DFT results

When Sr3Ca3SiS8 in R-3m is calculated with DFT (PBEsol), the hole mass (harmonic mean over directions) is 0.580 m_e, the shear modulus (Hill average) is 34.13 GPa, the Young's modulus (Hill average) is 84.54 GPa, the elastic constant C11 is 94.47 GPa and the elastic constant C12 is 29.69 GPa. When NaRb2TlCl6 in R-3 is calculated with SG4, the mean electronic relative permittivity is 2.989 and the long-wavelength refractive index (mean over directions) is 1.729. We ran PET-OMat-S (machine-learned potential) on HgZnSe2 in R3m and found that its lowest optical phonon at the zone centre (negative if imaginary) is 21.59 cm⁻¹. When MnAu5 in P-62m (at 9 GPa) is calculated with HSE06 hybrid DFT, the volume is 16.4 Å³ per atom. When CsSbO2 in C2/c is calculated with optB88-vdW (remark: doubtful: it includes the strain energy of another functional's geometry), the energy of formation is -1.65 eV per atom. When W7Ru in C2/m is calculated with DFT-LDA, the theoretical band gap is 0.00 eV. We ran DFT (PBEsol) on Mo2B3 in Imm2 (remark: without LO-TO splitting) and found that its top optical phonon is 815 cm⁻¹. We ran DFT (PBEsol) on Ba3Sc2Cu2O5Se2 in I4/mmm and found that its volume is 16.8 Å³ per atom.